an O vacancy in amorphous In-Zn oxide (In:Zn = 2:1) (168-atom sample no. 6) was studied in r²SCAN + transition-state theory (remark: a learned potential made the glass; not checked against measurements), where its log10 of the defect diffusion coefficient in cm²/s for charge state +2 at 100 °C equals -13.6, its log10 of the defect diffusion coefficient in cm²/s for charge state +2 at 200 °C equals -10.9, its log10 of the defect diffusion coefficient in cm²/s for charge state +2 at 300 °C equals -9.2 and its log10 of the defect diffusion coefficient in cm²/s for charge state +2 at 400 °C equals -8.0.
oxygen vacancy in amorphous In–Zn–O (In:Zn = 1:3) (simulation cell of 153 atoms, sample ID 1) was studied in HISS + transition-state theory with r²SCAN prefactors (remark: a learned potential made the glass; not checked against measurements), where its log10 of the defect diffusion coefficient in cm²/s for charge state +2 at 100 °C equals -14.9, its log10 of the defect diffusion coefficient in cm²/s for charge state +2 at 200 °C equals -11.9, its log10 of the defect diffusion coefficient in cm²/s for charge state +2 at 300 °C equals -10.0 and its log10 of the defect diffusion coefficient in cm²/s for charge state +2 at 400 °C equals -8.7.
Within HISS + transition-state theory with r²SCAN prefactors, interstitial H in loosely packed, low-density amorphous InGaZnO4 (5.24 g/cm³) (simulation cell of 168 atoms, sample ID 1) (remark: a learned potential made the glass; the activation energy is too high, to judge by measurements) is found to have a log10 of the defect diffusion coefficient in cm²/s for charge state +1 at 100 °C of -17.4, a log10 of the defect diffusion coefficient in cm²/s for charge state +1 at 200 °C of -13.7, a log10 of the defect diffusion coefficient in cm²/s for charge state +1 at 300 °C of -11.4 and a log10 of the defect diffusion coefficient in cm²/s for charge state +1 at 400 °C of -9.8.
H interstitial in an amorphous Ga-Zn mixed oxide (Ga:Zn = 1:2 by moles of metal) (simulation cell of 156 atoms, sample ID 3) was studied in HSE06 (relaxed in HSE06) + transition-state theory with r²SCAN prefactors (remark: a learned potential made the glass; the activation energy is too high, to judge by measurements), where its log10 of the defect diffusion coefficient in cm²/s at 100 °C, with the Fermi level at the CBM and trapping at charge -1 equals -18.8, its log10 of the defect diffusion coefficient in cm²/s at 200 °C, with the Fermi level at the CBM and trapping at charge -1 equals -14.8, its log10 of the defect diffusion coefficient in cm²/s at 300 °C, with the Fermi level at the CBM and trapping at charge -1 equals -12.3 and its log10 of the defect diffusion coefficient in cm²/s at 400 °C, with the Fermi level at the CBM and trapping at charge -1 equals -10.6.
Within r²SCAN + transition-state theory, an O vacancy in amorphous In-Ga-Zn oxide (In:Ga:Zn = 2:3:1) (174-atom sample no. 1) (remark: a learned potential made the glass; not checked against measurements) is found to have a log10 of the defect diffusion coefficient in cm²/s for charge state +2 at 100 °C of -23.7, a log10 of the defect diffusion coefficient in cm²/s for charge state +2 at 200 °C of -18.8, a log10 of the defect diffusion coefficient in cm²/s for charge state +2 at 300 °C of -15.7 and a log10 of the defect diffusion coefficient in cm²/s for charge state +2 at 400 °C of -13.5.
Within HSE06 (relaxed in HSE06) + transition-state theory with r²SCAN prefactors, O-vacancy defect in a-In-Ga-Zn-O of metal composition In:Ga:Zn = 5:1:3 (atomic) (averaged across samples) (remark: a learned potential made the glass; not checked against measurements) is found to have a log10 of the defect diffusion coefficient in cm²/s at 100 °C, with the Fermi level at the CBM and trapping at charge 0 of -20.2, a log10 of the defect diffusion coefficient in cm²/s at 200 °C, with the Fermi level at the CBM and trapping at charge 0 of -16.2, a log10 of the defect diffusion coefficient in cm²/s at 300 °C, with the Fermi level at the CBM and trapping at charge 0 of -13.6 and a log10 of the defect diffusion coefficient in cm²/s at 400 °C, with the Fermi level at the CBM and trapping at charge 0 of -11.8.
Within HSE06 + transition-state theory with r²SCAN prefactors, H interstitial in an amorphous In-Ga mixed oxide (In:Ga = 1:2 by moles of metal) (averaged across samples) (remark: a learned potential made the glass; the activation energy is too high, to judge by measurements) is found to have a log10 of the defect diffusion coefficient in cm²/s for charge state +1 at 100 °C of -19.5, a log10 of the defect diffusion coefficient in cm²/s for charge state +1 at 200 °C of -15.6, a log10 of the defect diffusion coefficient in cm²/s for charge state +1 at 300 °C of -13.1 and a log10 of the defect diffusion coefficient in cm²/s for charge state +1 at 400 °C of -11.4.
oxygen vacancy in amorphous Ga–Zn–O (Ga:Zn = 1:1) (simulation cell of 162 atoms, sample ID 1) was studied in HISS + transition-state theory with r²SCAN prefactors (remark: a learned potential made the glass; not checked against measurements; the highest saddle's energy is only estimated), where its log10 of the defect diffusion coefficient in cm²/s at 100 °C, with the Fermi level at the CBM and trapping at charge 0 equals -36.3, its log10 of the defect diffusion coefficient in cm²/s at 200 °C, with the Fermi level at the CBM and trapping at charge 0 equals -28.9, its log10 of the defect diffusion coefficient in cm²/s at 300 °C, with the Fermi level at the CBM and trapping at charge 0 equals -24.1 and its log10 of the defect diffusion coefficient in cm²/s at 400 °C, with the Fermi level at the CBM and trapping at charge 0 equals -20.7.